{"formula": "Mn₂CuTl₃Cl₈", "sg": "#164", "xc": "r2SCAN+U+rVV10", "formation energy [eV/atom]": -1.20}